formula & system & functional & remark & transition level above valence band of amorphous InGaZn4O7 (0/-1) [eV] \\
\hline
Ga-on-Hf substitutional defect near the amorphous HfO2/amorphous InGaZn4O7 heterointerface & d = 6.0 Å from interface 2 into a-HfO2, local coordination 6 × O & HISS & one site in one model; a metastable level in HSE06; a charge may be bound only by the small cell; the same calculation in HSE06 missed its lab check & 1.82 \\